DFT results

Crystal & Space group & Case & Theory & Remark & Energy of substitution [eV] \\
\hline
AgZnGaS$_{3}$ & Cm & P$_\text{S}$ center (next to 1 Ag, 1 Ga and 2 Zn), 1/18 substitution & r²SCAN & - & 2.03 \\
LaPd & Pnma & Ag$_\text{Pd}$ center, 1/16 substitution & HSE06 & - & 1.40 \\
Sr5Ga2Al3Sn & P-6m2 & Zn substituting for Ga, 1 in 6 & SevenNet-0 (machine-learned potential) & - & 0.44 \\
SnS2 & I41/amd & Rh substituting for Sn, 1 in 8 & SOGGA11 & doubtful & 0.66 \\